Calculated properties

SmRh2In (#225) | DFT (PBE) | formation energy from the elements: -0.64 eV atom⁻¹
Ba3CrO5 (#140) | DFT (r2SCAN) | atomic volume: 17.3 A^3/atom
Tl3Hg3ScO3 (#12) | r2SCAN+rVV10 | decomposition energy (negative if stable): 30 meV per atom
SrCaY2O5 (#63) | DFT (PBE) | formation energy from the elements: -3.23 eV atom⁻¹
Ni3Fe3Nb2O12 (P1) | DFT (r2SCAN) | atomic volume: 10.4 A^3/atom
RbBeF3 (#62) | hybrid DFT (HSE06) | calculated lowest direct bandgap: 9.25 eV
YSiTe3 (#14) | DFT (r2SCAN) | total magnetic moment per atom: 0.00 μB/atom
CaAl2Se4 (#97) | DFT (r2SCAN) | r2SCAN-calculated ε_inf: 5.45
LiFeF4 (P-1) | r2SCAN+U | density: 3.46 g/cc | decomposition energy (negative if stable): 30 meV per atom
α-GaGeTe | hybrid DFT (HSE06) | calculated lowest direct bandgap: 0.89 eV
Y(OH)Se·H2O (#28) | r2SCAN+rVV10 | total magnetic moment per atom: 0.00 μB/atom
Tl2PbTeBr2 (#139) | DFT (r2SCAN) | total magnetic moment per atom: 0.00 μB/atom